HSE06 run on monoclinic HfO2 in P21/c, C on O's site next to In on Hf's site, charge 0, spin 1/2, on the O site with 3 Hf at a mean 2.08 Å, about C1 symmetry, nucleus: In with 5 O at 2.05 to 2.42 Å and 1 C at 2.10 Å, part of the defect, 2.1 Å from the atom with the most spin (remark: the isotropic part lacks core polarization) finished: ¹¹⁵In isotropic hyperfine constant = -361 MHz, axial component of the ¹¹⁵In hyperfine tensor, (A∥ − a_iso)/2 = 6.89 MHz
r2SCAN+rVV10 run on GeSe2 (amorphous), one H2 molecule, transition state at a single cell's bottleneck: centre to nearest atom of the empty glass 2.29 Å, shortest guest–glass separation H···Se 2.49 Å (remark: a learned potential made the glass) finished: net Bader charge on the molecule = -0.03 e, molecular bond length = 0.749 Å, maximum displacement magnitude among the glass matrix atoms = 0.44 Å, distortion energy of the glass matrix = 0.19 eV
PBEsol on r2SCAN+rVV10 geometries run on Pca2_1 Hf0.5Zr0.5O2 (101) slab in vacuum (8 cation layers), 1 NH3 adsorbed for every 37 Å² of each face, alternately stacked Hf and Zr planes, polar direction parallel to c (remark: not checked against measurements; it may have no barrier to the lower form; sensitive to the arrangement of H; only metastable) finished: vacuum level offset ΔE_vac (positive polar face minus negative polar face) = -1.70 eV
HSE06 ΔSCF on r2SCAN+rVV10 geometries run on pristine GaAs (110) facet, Al atom (bonded to O and 2 C, and to As of the surface) of intact adsorbed AlMe2(OiPr), adsorption density 0.74 nm⁻² (remark: its lab check passed, but had no case like this; its calibration, in a metal, may not carry over) finished: Al 2p3/2 binding energy (referenced to the vacuum level of the adsorbate-free surface, calibrated to one measured line) = 78.02 eV
PBEsol on HSE06 geometries run on Si3N4 on the polar faces of Al0.25Ga0.75N, N vacancy (charge +3; 0.8 Å into the Al0.25Ga0.75N from the interface at the N face (000-1) of Al0.25Ga0.75N; nearest its centre are Ga at 2.3 Å, Ga at 2.3 Å and Ga at 2.4 Å) in a stack (remark: atoms' shifts narrowly missed their lab check; one small model of the interface) finished: mean defect-induced chemical shift of the gallium 2p binding energy (initial state, 2 atoms at 2.3 Å from the defect centre) = 1.80 eV, defect-induced initial-state ΔEB(Ga 2p) for one atom at a distance of 2.4 Å from the defect center = 1.71 eV, defect-induced initial-state ΔEB(Si 2p) for one atom at a distance of 2.4 Å from the defect center = 1.49 eV, defect-induced initial-state ΔEB(N 1s) for one atom at a distance of 2.7 Å from the defect center = 1.14 eV, defect-induced initial-state ΔEB(N 1s) for one atom at a distance of 2.8 Å from the defect center = 1.22 eV, defect-induced initial-state ΔEB(N 1s) for one atom at a distance of 3.0 Å from the defect center = 1.08 eV
harmonic transition-state theory on RPBE//rev-vdW-DF2 run on loss of one H atom from adsorbed CH3OH to the Ir(211) surface, leaving CH3O* and H*, at a fluorine precoverage of 12.8 atoms per nm², cell cross-section 1.09 nm^2 (remark: the barrier may be far too high, as the path may not begin at the reactant's lowest pose; any barrier to entering the layer is left out) finished: log10(sr) at 300 °C, with sr the reactive sticking coefficient without blocking by the layer = -14.7
r2SCAN+rVV10 run on single Ru adatom supported on a MoSe2 monolayer sheet finished: distance to the closest Se atom at the energetically most favorable site = 2.35 Å, height above the topmost atom of the clean surface at the most stable adsorption site = 1.21 Å, net Bader charge at the lowest-energy adsorption site = 0.23 e, absolute value of the Hirshfeld-projected spin moment on the adatom, most stable site = 1.35 μ_B
HSE06 on r2SCAN geometries run on a-InZnO (In:Zn = 2:1), In atom (bonded to 6 O; 2.95 Å from the defect) at interstitial H (charge -1; as a hydroxyl; nearest metals In at 2.2 Å, In at 2.5 Å, Zn at 2.5 Å, In at 2.9 Å and Zn at 3.2 Å) (remark: such values missed their lab check, which had only other elements; a learned potential made the glass; it may ionize in a larger cell; metals trap two of the electrons, and in HSE06 such forms are almost never as stable as charge +1) finished: ¹¹⁵In NQCC (C_Q) = -231 MHz
r2SCAN-D4/SMD//B3LYP-D4 run on aqueous cleavage of the Si-O bond of SiF-O at a bridgehead of the cage Si(OSiH2O)3SiH (a cluster model of SiO2) by HF2⁻, 3 additional explicit water molecules, 1 M etchant, associative pathway, not the lowest path found (remark: this method missed its lab check) finished: effective activation Gibbs energy at 25 °C (maximum rise above the lowest preceding minimum, reactants included) = 43.5 kJ mol⁻¹
binary-encounter-Bethe (BEB) theory on Hartree-Fock orbitals with an ωB97M-V threshold run on gaseous P(NEtMe)2(OH), name: bis(ethylmethylamino)(hydroxy)phosphine (remark: not checked against measurements) finished: total cross section for ionization by electron impact at 50 eV = 23.3 Å², total cross section for ionization by electron impact at 70 eV = 25.0 Å², total cross section for ionization by electron impact at 100 eV = 24.6 Å², total cross section for ionization by electron impact at 200 eV = 19.7 Å², total cross section for ionization by electron impact at 500 eV = 11.6 Å², total cross section for ionization by electron impact at 1000 eV = 7.07 Å²
r2SCAN with HSE06 band edges run on ceria (ceric oxide), cerium-site silver (remark: a charge may not be stable) finished: ZPL energy for hole capture by the -2 charge state = 1.91 eV, Franck–Condon shift for hole capture at charge -2 = 0.92 eV, mean phonon energy Eph for capture of a hole by the -2 charge state = 28 meV, classical barrier ΔEb for non-radiative hole capture in the -2 charge state = 0.27 eV, emission bandwidth at 300 K for hole capture by a center of charge -2 = 0.54 eV
HISS run on diamond cubic elemental silicon, substitutional tin atom complexed with a substitutional selenium atom, total spin moment of 0 μB in the +2 charge state and 1 μB in the +1 charge state (remark: other motions may carry the capture; such barriers missed their lab check, and real ones can be far lower) finished: Marcus electron-capture barrier, q = +2 = 1.88 eV
TASK run on Sn on Ga's site with added F near the interface of amorphous HfO2 on amorphous InGaZnO4, 1.1 Å into the amorphous InGaZnO4 from interface 1 (remark: one site in one model; shallow levels aren't counted; the passivant doesn't stay bonded at the defect; includes a wider rearrangement of the stack) finished: stable charge state at the a-InGaZnO4 VBM = 2 e, stable charge q with the Fermi energy at the amorphous InGaZnO4 conduction-band edge = 0.00 e
LAK on r2SCAN geometries run on a-InGaO (In:Ga = 1:5), O atom (bonded to 3 Ga at 1.83 to 1.94 Å), undefected host, quenched structure no. 6 (remark: such values missed their lab check; a learned potential made the glass) finished: ¹⁷O quadrupolar coupling constant C_Q = 5.20 MHz
HSE06 run on zinc-blende ZnSe in F-43m, Li on Zn's site next to a vacancy of Se, in its lowest form at each charge (remark: not checked against measurements) finished: change in charged-state formation energy at EF = VBM, q = -1, hydrostatic ΔV/V = -1.5% = -120 meV, change in charged-state formation energy at EF = VBM, q = -1, hydrostatic ΔV/V = +1.5% = 89 meV, formation energy shift for q = -1 at EF = EV under -2% in-plane biaxial strain on (001), energetically preferred orientation = -280 meV, formation energy shift for q = -1 at EF = EV under +2% in-plane biaxial strain on (001), energetically preferred orientation = -47 meV, change in defect formation energy at -1% strain under uniaxial stress along [110] for charge state -1, most favorable orientation, Fermi level at the VBM = -126 meV, change in defect formation energy at +1% strain under uniaxial stress along [110] for charge state -1, most favorable orientation, Fermi level at the VBM = -15 meV
harmonic transition-state theory on r2SCAN+rVV10//rev-vdW-DF2 run on reaction Zr(CH3O)(MeCp)(CH3)* → Zr(CH3O)(MeCp)* + CH3* on Al-terminated D023-ZrAl3(110) (remark: the same calculation in rev-vdW-DF2 missed its lab check on barriers) finished: lg(k_fwd/s⁻¹) at 200 °C = 9.5, lg(k_fwd/s⁻¹) at 300 °C = 10.2, lg(k_fwd/s⁻¹) at 400 °C = 10.7, log₁₀(k_−1/s⁻¹), reverse step, per site with θ = 1 for each reacting adsorbate, T = 300 °C = 7.2
DLPNO-CCSD(T)/CBS//B3LYP-D4 plus ωB97M-V/SMD solvation run on reaction of the OH⁻ anion with GeH2(SiH3)–SiH3 (model compound for SiGe) that cleaves the Ge–Si linkage in water, no added explicit waters, c(etchant) = 1 mol dm⁻³, adduct-free direct pathway (remark: this method missed its lab check; with so few waters the separated reactants lie too high, so the etchant seems too reactive) finished: ΔG of the reactant complex vs. separated reactants (25 °C) = 16.6 kJ mol⁻¹, ΔG(INT) relative to isolated reactants (bond cleaved, new group on central atom, T = 25 °C) = 60.0 kJ mol⁻¹, G(TS2) − G(separated reactants) for H transfer at 25 °C = 83.4 kJ mol⁻¹, ΔGPC relative to isolated reactants (T = 25 °C) = 15.1 kJ mol⁻¹
rev-vdW-DF2 run on amorphous InGaZnO4 slab bearing 6.9 OH per square nanometer of surface, band of the O-H stretch of hydrogen-bonded OH bonded to two Zn (one mode per cell) at the reacting site after the step O-SiH3* + H2O → O-SiH2(OH)* + H2 (earlier: SiH3(NiPr2) binds at O-H and loses NiPr2 as HNiPr2), supercell cross-section 1.2 nm² (remark: not checked against measurements; one small patch, and a learned potential made the glass; the product may have lower forms) finished: surface-normal component of the infrared intensity per cell = 51 km/mol
optB88-vdW//rev-vdW-DF2 run on elementary step Rh(CH2CHCH2)2* + O* → Rh(CH2CHCH2)(CH2CHCH)* + OH* on Rh(100) (remark: this method puts whole depositions too far uphill) finished: ΔE of reaction with adsorbates at infinite separation = -0.27 eV
DD-RSH-CAM run on rhombohedral dibismuth triselenide in R-3m, potassium interstitial finished: nearest-neighbour distance dNN of K (neighbour: Se), charge +1 = 2.97 Å
optB88-vdW on rev-vdW-DF2 geometries run on clean rutile GeO2(110), ordered monolayer of the carboxylic acid C7H6O2 (R-COOH → RCOO* + H*, R = phenyl, H* on a surface anion), surface density 4.2 molecules per nm², 3 in each cell (remark: this kind of calculation missed its lab check; sensitive to the slab's thickness; such changes were mostly too negative) finished: vacuum level shift ΔE_vac on coating, excluding band bending = -2.82 eV
HSE06-D3(BJ)//r2SCAN+rVV10 run on H-covered InP(001)-2×2, neutral O atom on P's site, one H on each dimer, 1.39 nm² cell (remark: r2SCAN+rVV10 missed its lab check; a structure isn't fully relaxed) finished: segregation energy from the ninth atomic layer to the top atomic layer (a threefold site next to one anion) (negative if favourable) = -0.56 eV
PBE0-D3(BJ)/SMD//B3LYP-D4 with 12 explicit outer waters run on aqueous ligand exchange [Ti(H2O)6]³⁺ + C4H4O6²⁻ → [Ti(C4H4O6)(H2O)4]⁺ + 2 H2O, ligand, in any protonation state: L-tartrate (remark: the same calculation in ωB97M-V/SMD missed its lab check; the method's mean absolute error on like measurements is 3.3 log units) finished: common logarithm of the equilibrium binding constant at 25 °C = 10.1
HSE06 run on tetragonal strontium titanium trioxide, titanium-site chromium, total spin moment of 2 μB in the 0 charge state and 3 μB in the -1 charge state (remark: depends on the cell's size; may include a distortion of the host itself) finished: E(−/0) - E_VBM = 1.29 eV, E_CBM - E(−/0) = 2.06 eV
HSE06 run on Zn replacing Hf near the interface of an amorphous HfO2 layer on amorphous InGa3Zn2O8, z = 0.1 Å into a-InGa3Zn2O8 (z = 0 at interface 1), bonding neighbors: 6 O (remark: one site in one model; includes a wider rearrangement of the stack; not converged with the cell's size; its depth differs with its charge; this method missed its lab check) finished: effective correlation energy U for defect charge q = -1 = -0.22 eV
CCSD(T)//ωB97X-D3(BJ) run on gas-phase dissociative electron attachment e⁻ + PCl2(OSiMe3) → PCl(OSiMe3) + Cl⁻ (remark: not checked against measurements) finished: 0 K thermochemical limit for the reaction = -0.04 eV
PBEsol ΔSCF on r2SCAN+rVV10 geometries run on pristine ruthenium (0001) substrate, surface Ru atom (bonded to 9 Ru, and to Cl and W of the adsorbate; 0.1 Å above the adsorbate-free surface's top heavy atom; one of 2 alike) beside reacted WCl6 (split into Cl4W (on Ru) and 2 × Cl (on Ru)), adsorption density 0.99 nm⁻² (remark: its lab check passed, but had no case like this; other products may be lower) finished: Ru 3d5/2 core-level binding energy (CLBE, Fermi-level reference, aligned to one measured peak) = 279.76 eV, binding energy offset of the ruthenium 3d5/2 photoemission peak from the substrate's own peak = -0.23 eV
r2SCAN+rVV10 run on diamond(111):H at one monolayer, one H bonded to each outermost C atom, etch step (*C)3CH + H2O(g) + H2O(g) → (*C)3C(OH) + H2(g) + H2O(g) (H2O replacing H, with a second H2O as the proton's relay), supercell cross-section 0.88 nm² (remark: its k-points omit Γ, so the gap may be too wide) finished: calculated band gap of the thin slab before the reaction step, including surface states = 3.40 eV, calculated electronic gap of the thin product slab (surface states included, no gas-phase products present) = 3.42 eV
r2SCAN run on CoAl in Pm-3m, in tension along [100], other stresses relaxed (remark: run without spin, though a magnetic state lies lower at the highest stress; past the first instability in r2SCAN) finished: transverse strain perpendicular to the loading direction and to [010] at 27.5% tensile strain = -7.6 %, transverse strain perpendicular to the loading direction and to [010] at 30% tensile strain = -8.1 %, transverse strain perpendicular to the loading direction and to [010] at 32.5% tensile strain = -8.6 %, transverse strain perpendicular to the loading direction and to [010] at 35% tensile strain = -8.9 %, transverse strain perpendicular to the loading direction and to [010] at 37.5% tensile strain = -9.3 %, transverse strain perpendicular to the loading direction and to [010] at 40% tensile strain = -9.6 %
PBE0-D3(BJ)/SMD//B3LYP-D4 run on aqueous oxidation of the Si-H bond of Si(OH)-H on an edge of a ten-atom cage cut from silicon and capped with H, as on a (100) face (a cluster model of silicon) by peracetic acid with HF, extra explicit H2O: 3, etchant: 1 M and preassociated, oxidation: multistep (remark: this method missed its lab check) finished: ΔG of the reactant complex vs. separated reactants (25 °C) = 14.1 kJ mol⁻¹, relative Gibbs free energy of TS1 (Si-O bond forming and 2 H transfers, 25 °C, separated reactants set to zero) = 54.6 kJ mol⁻¹, Gibbs free energy of the intermediate (adduct) relative to the separated reactants at 25 °C = 40.9 kJ mol⁻¹, free-energy barrier height of TS2 vs. free reactants (H–O made, Si–H and O–O broken, 4 H transferred), 25 °C = 82.8 kJ mol⁻¹, ΔGPC relative to isolated reactants (T = 25 °C) = -430.0 kJ mol⁻¹
r2SCAN run on Hf0.5Zr0.5O2 (polar orthorhombic Pca2₁) doped with Ba on 3.12% of the cation sublattice and charge-balanced by vacancies on 1.56% of O sites, (001)-oriented film at 0% epitaxial strain, biaxial, one Zr16Hf15BaO63 special quasirandom structure, uniform switching in which polar layers become spacers and vice versa (remark: not checked against measurements) finished: ΔE between final and initial polarization states, E_final − E_initial, with dopants kept on their original sites = 25.5 meV per formula unit, half the switched polarization along c = 47.0 μC cm⁻²
HSE06 run on zircon-type ZrSiO4, vacancy on the oxygen sublattice complexed with silicon-site aluminum, most stable geometry for each charge state (remark: the supercell may bias an open shell's anisotropy; not checked against measurements) finished: (+2/+1) charge transition level above the VBM at -1.5% hydrostatic volume change = 0.551 eV, (+2/+1) charge transition level above the VBM at +1.5% hydrostatic volume change = 0.646 eV, Fermi level above EV at which the stable charge state changes between +2 and +1, with -2% biaxial strain in the (001) plane = 0.516 eV, ε(+2/+1) − E_VBM for the lowest-energy orientation under [100] uniaxial stress at -1% strain = 0.526 eV, ε(+2/+1) − E_VBM for the lowest-energy orientation under [100] uniaxial stress at +1% strain = 0.570 eV